Calculated properties

| formula | symmetry | system | functional | remark | result |
|---|---|---|---|---|---|
| rhombohedral LaAlO3 | R-3c | N on O's site next to a vacancy of O, charge -1, atom: Al with 1 N at 1.89 Å and 4 O at 1.89 to 1.92 Å, 1.9 Å from the defect | HSE06 ΔSCF on r2SCAN geometries | such values missed their lab check, which had only other elements | binding-energy shift of the Al 2p photoemission peak from its position in the defect-free material -0.95 eV |
| amorphous InGaZnO₄ with an amorphous Al₂O₃ overlayer | - | Al atom (bonded to 5 O at 1.83 to 1.93 Å and 1 F at 2.08 Å; bonded to the added F; 1.2 Å into the amorphous Al2O3 from the interface) at W on Ga's site with added F (charge +2; at the interface) in a stack | PBEsol ΔSCF on HSE06 geometries | atoms' shifts narrowly missed their lab check; one small model of the interface; includes a wider rearrangement of the stack; atoms move off their sites; the frozen core made Al's shifts 12% off in test molecules | core-level shift (CLS) of Al 2p from its mean binding energy inside the pristine (defect-free) amorphous Al₂O₃ 0.45 eV; initial-state Al 2p CLS vs. the mean line of the defect-free a-Al₂O₃ interior 0.52 eV; ΔBE(Al 2p), final-state component, w.r.t. avg. BE inside defect-free a-Al₂O₃ -0.07 eV |
| amorphous Al₂O₃ with an amorphous ZrO₂ overlayer | - | Al atom (bonded to 4 O at 1.72 to 1.77 Å; 2.0 Å from the defect's centre; 1.1 Å into the amorphous Al2O3 from the interface) at an O vacancy (charge +2; 0.5 Å into the amorphous Al2O3 from the interface) in a stack | r2SCAN ΔSCF on HSE06 geometries | atoms' shifts narrowly missed their lab check; one small model of the interface; includes a wider rearrangement of the stack; the frozen core made Al's shifts 12% off in test molecules | core-level shift (CLS) of Al 2p from its mean binding energy inside the pristine (defect-free) amorphous Al₂O₃ -0.01 eV |